Simulation summary

At the r2SCAN on HSE06 geometries level, W incorporated on the Hf sublattice next to F incorporated on the O sublattice in ZrHfO4 [Pc] (polar orthorhombic phase, Hf and Zr in alternate (001) planes, charge 0, spin 3/2, on the O site with 2 Hf and 1 Zr at a mean 2.11 Å, about C1 symmetry, nucleus: Hf with 7 O at 2.04 to 2.23 Å, 3.33 Å from the atom with the most spin) shows an atomic spin population (Voronoi partitioning) of 0.009 electrons. At the PBEsol on HSE06 geometries level, substitutional S next to substitutional Ga in Si (charge 0, spin 1/2, about C3v symmetry, nucleus: Si with 4 Si at 2.36 Å, 5.88 Å from the atom with the most spin, mean of 3 alike) (remark: probably depends on the cell's size) shows an atomic spin population (Voronoi partitioning) of 0.005 electrons. At the r2SCAN on HSE06 geometries level, Au incorporated on the Si sublattice in 3C-SiC (3C polytype, charge +2, spin 1/2, about C3v symmetry, nucleus: Si with 4 C at 1.87 to 1.88 Å, 5.03 Å from the atom with the most spin, mean of 3 alike) shows an atomic spin population (Voronoi partitioning) of 0.011 electrons. According to HSE06 hybrid DFT, W incorporated on the Ga sublattice in GaN (charge +2, spin 1/2, about Cs symmetry, nucleus: W with 4 N at 1.91 to 1.94 Å, part of the defect and with the most spin) has an atomic spin population (Voronoi partitioning) of 0.700 electrons, a spin-up minus spin-down s occupation in the atom's PAW sphere of 0.053 electrons, a p contribution to the site's PAW-sphere spin magnetisation of 0.001 electrons, a N_d↑ − N_d↓ in the atom's PAW sphere of 0.672 electrons and a N_f↑ − N_f↓ in the atom's PAW sphere of -0.001 electrons. At the DD-PBE0 on HSE06 geometries level, F on O's site next to Ti on Hf's site in HfO2 [Pca21] (charge -1, spin 1, on the O site with 3 Hf at a mean 2.10 Å, about C1 symmetry, nucleus: Hf with 7 O at 2.06 to 2.22 Å, 3.37 Å from the atom with the most spin) (remark: the electron may be partly the host's own) shows an atomic spin population (Voronoi partitioning) of 0.009 electrons. According to PBEsol on HSE06 geometries, Si incorporated on the Ga sublattice next to N incorporated on the As sublattice in GaAs (charge 0, spin 1/2, about Cs symmetry, nucleus: Ga with 4 As at 2.45 to 2.48 Å, 7.59 Å from the atom with the most spin, mean of 2 alike) (remark: this charge is never the stable one; probably depends on the cell's size) has an atomic spin population (Voronoi partitioning) of 0.017 electrons. According to PBEsol on HSE06 geometries, W incorporated on the Ti sublattice in rutile TiO2 (charge 0, spin 1, about Cs symmetry, nucleus: Ti with 6 O at 1.88 to 2.01 Å, 2.89 Å from the atom with the most spin) has an atomic spin population (Voronoi partitioning) of 0.108 electrons. According to HSE06 hybrid DFT, Cu on Ge's site in diamond-cubic Ge [Fd-3m] (at the measured lattice, charge 0, spin 1/2, about Cs symmetry, nucleus: Ge with 4 Ge at 2.45 to 2.46 Å, 3.99 Å from the atom with the most spin, mean of 2 alike) (remark: probably depends on the cell's size; sensitive to the k-mesh) has an atomic spin population (Voronoi partitioning) of 0.040 electrons, a spin-up minus spin-down s occupation in the atom's PAW sphere of 0.002 electrons, a p contribution to the site's PAW-sphere spin magnetisation of 0.021 electrons and a N_d↑ − N_d↓ in the atom's PAW sphere of 0.002 electrons. At the PBEsol on HSE06 geometries level, Al incorporated on the Si sublattice next to Al incorporated on the Si sublattice in β-Si3N4 (charge -1, spin 1/2, about Cs symmetry, nucleus: Si with 4 N at 1.69 to 1.75 Å, 3.43 Å from the atom with the most spin, mean of 4 alike) shows an atomic spin population (Voronoi partitioning) of 0.001 electrons. According to HSE06 hybrid DFT, a vacancy on the Si sublattice next to Sn incorporated on the Ge sublattice in zinc-blende SiGe [F-43m] (an ordered alloy, charge -1, spin 1/2, about Cs symmetry, nucleus: Si with 4 Ge at 2.40 to 2.46 Å, 4.54 Å from the atom with the most spin) (remark: sensitive to the k-mesh) has an atomic spin population (Voronoi partitioning) of -0.009 electrons, a spin-up minus spin-down s occupation in the atom's PAW sphere of -0.001 electrons and a p contribution to the site's PAW-sphere spin magnetisation of -0.002 electrons. According to r2SCAN on HSE06 geometries, C on O's site next to Ti on Zr's site in monoclinic ZrO2 [P21/c] (charge +1, spin 1/2, on the O site with 3 Zr at a mean 2.09 Å, about C1 symmetry, nucleus: Zr with 6 O at 2.04 to 2.28 Å and 1 C at 2.39 Å, 2.39 Å from the atom with the most spin) (remark: this charge is never the stable one) has an atomic spin population (Voronoi partitioning) of 0.011 electrons. At the HSE06 hybrid DFT level, P on the In site in InP (charge +1, spin 1/2, about C3v symmetry, nucleus: P with 3 In at 2.56 to 2.57 Å and 1 P at 2.61 Å, with the most spin) (remark: its structure isn't quite that of the measured centre) shows an atomic spin population (Voronoi partitioning) of 0.366 electrons, a spin-up minus spin-down s occupation in the atom's PAW sphere of 0.038 electrons, a p contribution to the site's PAW-sphere spin magnetisation of 0.176 electrons and a N_d↑ − N_d↓ in the atom's PAW sphere of 0.002 electrons. According to HSE06 hybrid DFT, a vacancy on the O sublattice next to F incorporated on the O sublattice in A-La2O3 (charge -3, spin 1, on the O site with 6 La at a mean 2.73 Å and the O site with 4 La at a mean 2.39 Å, about C1 symmetry, nucleus: La with 5 O at 2.35 to 3.01 Å and 1 F at 2.91 Å, with the most spin) (remark: the ground state is unsure) has an atomic spin population (Voronoi partitioning) of 0.360 electrons, a spin-up minus spin-down s occupation in the atom's PAW sphere of 0.004 electrons, a p contribution to the site's PAW-sphere spin magnetisation of 0.014 electrons, a N_d↑ − N_d↓ in the atom's PAW sphere of 0.125 electrons and a N_f↑ − N_f↓ in the atom's PAW sphere of 0.020 electrons. According to PBEsol on HSE06 geometries, P incorporated on the Si sublattice next to F incorporated on the O sublattice in sinoite (Si2N2O) (charge -1, spin 1/2, about C1 symmetry, nucleus: Si with 1 O at 1.62 Å, 3 N at 1.71 to 1.74 Å and 1 P at 2.49 Å, 2.49 Å from the atom with the most spin) (remark: this charge is never the stable one) has an atomic spin population (Voronoi partitioning) of 0.088 electrons. At the HSE06 hybrid DFT level, Sn incorporated on the Si sublattice next to S incorporated on the O sublattice in α-quartz SiO2 [P3_221] (charge +1, spin 1/2, about C1 symmetry, nucleus: Sn with 3 O at 1.88 to 1.91 Å and 1 S at 2.45 Å, part of the defect, 2.45 Å from the atom with the most spin) shows an atomic spin population (Voronoi partitioning) of -0.005 electrons, a spin-up minus spin-down s occupation in the atom's PAW sphere of -0.004 electrons, a p contribution to the site's PAW-sphere spin magnetisation of -0.008 electrons and a N_f↑ − N_f↓ in the atom's PAW sphere of 0.002 electrons. According to DD-PBE0 on HSE06 geometries, S on P's site next to S on P's site in zinc-blende GaP [F-43m] (charge +1, spin 1/2, about C2v symmetry, nucleus: Ga with 2 P at 2.39 to 2.40 Å and 2 S at 2.53 Å, with the most spin) (remark: this charge is never the stable one) has an atomic spin population (Voronoi partitioning) of 0.293 electrons. According to r2SCAN on HSE06 geometries, substitutional O next to substitutional Mg in cubic diamond (C) (charge +1, spin 3/2, about Cs symmetry, nucleus: C with 4 C at 1.52 to 1.55 Å, 5.38 Å from the atom with the most spin, mean of 2 alike) (remark: the ground state is unsure) has an atomic spin population (Voronoi partitioning) of 0.040 electrons. At the r2SCAN on HSE06 geometries level, Ti on Al's site next to Zr on Al's site in wurtzite AlN [P63mc] (charge 0, spin 1, about Cs symmetry, nucleus: Ti with 4 N at 1.99 to 2.10 Å, part of the defect and with the most spin) (remark: the ground state is unsure) shows an atomic spin population (Voronoi partitioning) of 1.035 electrons. According to PBEsol on HSE06 geometries, Rh incorporated on the Ga sublattice in ZnGaInO4 [P2/m] (Ga and Zn ordered in rows, charge -1, spin 1/2, about Cs symmetry, nucleus: Zn with 4 O at 1.95 to 1.99 Å, 3.14 Å from the atom with the most spin, mean of 2 alike) has an atomic spin population (Voronoi partitioning) of 0.018 electrons. At the r2SCAN on HSE06 geometries level, Tc incorporated on the Ge sublattice in rutile GeO2 [P4_2/mnm] (charge 0, spin 3/2, about D2h symmetry, nucleus: Tc with 6 O at 1.97 to 1.98 Å, part of the defect and with the most spin) shows an atomic spin population (Voronoi partitioning) of 2.315 electrons. At the r2SCAN on HSE06 geometries level, Ca on Al's site next to a vacancy of O in α-Al2O3 [R-3c] (charge 0, spin 1/2, about C1 symmetry, nucleus: Al with 5 O at 1.83 to 1.96 Å, with the most spin) shows an atomic spin population (Voronoi partitioning) of 0.266 electrons. According to r2SCAN on HSE06 geometries, Au incorporated on the Sn sublattice in rutile SnO2 (charge -1, spin 1, about D2h symmetry, nucleus: Au with 6 O at 2.13 to 2.16 Å, part of the defect and with the most spin) (remark: the ground state is unsure) has an atomic spin population (Voronoi partitioning) of 0.973 electrons.